Computed values

Calculations on the phosphorus-beryllium pair (P_Si–Be_Si) in 4H-SiC (P6_3mc) (4H polytype, charge -1, on the Si site with 4 C at 1.88 to 1.89 Å and the Si site with 4 C at 1.89 to 1.90 Å, atom: Be with 4 C at 1.87 to 1.97 Å, part of the defect) with r2SCAN ΔSCF (remark: such values missed their lab check, which had only other elements; functionals differ on Be's initial-state shifts) yield an initial-state contribution to the Be 1s core-level shift relative to substitutional Be on the Si site in charge state -2 of 0.47 eV and a Be 1s XPS shift due to final-state effects (referenced to beryllium substituting for silicon in the -2 charge state) of 0.02 eV.